We ran r2SCAN+U on Rh₃CoO₆ (space group C2, No. 5) and found that its volume is 10.4 Å³ per atom.
When RhCrV₄ (space group P4₂/mmc, No. 131) is calculated with r²SCAN, the volume is 13.2 Å³ per atom.
When Sn₄Pb₂Ca₃ (space group Cmmm, No. 65) is calculated with r2SCAN+rVV10, the volume is 27.5 Å³ per atom.
We ran r²SCAN on VCu₂O₅ (space group C2/c, No. 15) and found that its volume is 12.9 Å³ per atom.
When SmCrS3 (space group Pnma) is calculated with r²SCAN, the volume is 18.8 Å³ per atom.
When GaTi4SbO12 (space group Immm) is calculated with r2SCANh, the volume is 10.4 Å³ per atom.
When GaNb₃C (space group Cmcm, No. 63) is calculated with r²SCAN, the volume is 14.9 Å³ per atom.
When SnYSr₂N₃ (space group Pnma, No. 62) is calculated with r²SCAN, the volume is 18.9 Å³ per atom.
When IrSr₃O₅ (space group P1̄, No. 2) is calculated with r²SCAN, the volume is 14.7 Å³ per atom.
When Y7Zn2H10 (space group I4/mmm) is calculated with r²SCAN, the volume is 14.1 Å³ per atom.
We ran r2SCAN+rVV10 on SnMg₂PBr₃ (space group P3̄m1, No. 164) and found that its volume is 25.0 Å³ per atom.
We ran r²SCAN on W₇Ge₃ (space group P4/nmm, No. 129) and found that its volume is 15.5 Å³ per atom.
When PtSc₂Ge (space group P2₁/m, No. 11) is calculated with r²SCAN, the volume is 19.1 Å³ per atom.
We ran r2SCAN+rVV10 on TiPtF₇ (space group I4/mmm, No. 139) and found that its volume is 13.4 Å³ per atom.
When Mn2BiSb (space group P4mm) is calculated with r²SCAN, the volume is 28.8 Å³ per atom.
When GaIr₇Fe₆ (space group R3̄, No. 148) is calculated with r²SCAN, the volume is 13.4 Å³ per atom.
When Co2PtSb (space group I-4m2) is calculated with r²SCAN, the volume is 14.3 Å³ per atom.
When Hf₃InN₅ (space group C2/m, No. 12) is calculated with r²SCAN, the volume is 13.2 Å³ per atom.
We ran r2SCAN+U on Fe₃AsO₆ (space group R3, No. 146) and found that its volume is 16.4 Å³ per atom.
We ran r2SCAN+rVV10 on CuY₃As₂O₂ (space group P2₁/m, No. 11) and found that its volume is 17.9 Å³ per atom.
We ran r²SCAN on YThCo2Sn2 (space group P4/nmm) and found that its volume is 22.6 Å³ per atom.
We ran r²SCAN on PtZr₂Ge (space group P2₁/m, No. 11) and found that its volume is 19.4 Å³ per atom.
We ran HSEsol on PbHgCs₂ (space group Cmcm, No. 63) and found that its volume is 45.9 Å³ per atom.
When ReNaSiO₆ (space group P1̄, No. 2) is calculated with r²SCAN, the volume is 15.3 Å³ per atom.